LDA run on scheelite-type LiBiF₄, (001) facet, film thickness 8.4 Å finished: ionization potential = 7.73 eV
HSE06 run on Li₃ClI₂ [Imm2], (100) facet, film thickness 6.4 Å finished: ionization potential = 7.08 eV
HSEsol run on AgNO₃ (silver nitrate) [P2₁2₁2], (001) facet, film thickness 15.3 Å finished: ionization potential = 7.71 eV
TASK run on Sc₂InN₃ [Cmcm], (001) facet, film thickness 4.5 Å finished: ionization potential = 3.78 eV
HSE06 run on NaO₂Cl [C2/c], (100) facet, film thickness 11.6 Å finished: ionization potential = 6.20 eV
HSE06 run on MgBi2O6 [P42/mnm], (001) surface, 4.9 Å film finished: ionization potential = 7.76 eV
optB88-vdW run on KGaSe₂ [C2/c], (001) facet, film thickness 5.4 Å finished: ionization potential = 5.09 eV
HSE06 run on scheelite lutetium orthovanadate, (101) facet, film thickness 13.5 Å finished: ionization potential = 7.08 eV
r²SCAN run on InGa2Sb3 [Cmc21], (110) surface, 13.0 Å film finished: ionization potential = 4.76 eV
r²SCAN run on Cd₅SSe₂Te₂ [Cm], (010) facet, film thickness 8.8 Å finished: ionization potential = 5.81 eV
HSE12+SOC run on Ba2MgF6 [P-3m1], (10-10) surface, 5.0 Å film finished: ionization potential = 7.28 eV
GGA-PBEsol run on In₂GeTe [I4̄2d], (110) facet, film thickness 4.5 Å finished: ionization potential = 4.98 eV
HISS+SOC run on IrF₃ (iridium trifluoride) [R3̄c], (112̄0) facet, film thickness 4.9 Å finished: ionization potential = 8.34 eV
SG4 run on HgZn₂S₂Te [Imm2], (100) facet, film thickness 8.0 Å finished: ionization potential = 5.38 eV
r²SCAN+D3(BJ) run on WN2 [P6422], (10-11) surface, 15.8 Å film finished: ionization potential = 5.46 eV
r²SCAN run on BaPdO₃ [C2/m], (010) facet, film thickness 11.3 Å finished: ionization potential = 5.03 eV
HSEsol run on CsRbCaCl₄, thin film exposing the (100) face, about 8 Å thick, with strontium in place of the outermost calcium finished: ionization potential = 6.99 eV
GGA-PBEsol run on MgHgS₂ [Cm], (010) facet, film thickness 5.7 Å finished: ionization potential = 5.75 eV
HISS run on CsKAgSb [Ama2], (110) facet, film thickness 5.1 Å finished: ionization potential = 2.41 eV
HSE06+D3 run on WSSe [Pnnm], two-dimensional (2D) nanosheet, 2-layer stack finished: ionization potential = 5.56 eV
r²SCAN+D3(BJ) run on ZrSnSe₄ [P2₁/m], two-dimensional (2D) nanosheet, 2-layer stack finished: ionization potential = 6.21 eV
HSE06 run on MnNiS4 [C2/m], sheet, 2 layers finished: ionization potential = 6.01 eV
r²SCAN+rVV10 run on CoTeMoO6, neutral Co vacancy in a sheet, 36-atom cell (remark: not the ground state; doubtful) finished: ionization potential = 7.37 eV
r²SCAN run on Cs₂KRhCl₆ [Fm3̄m], (110) facet, film thickness 14.9 Å finished: ionization potential = 5.67 eV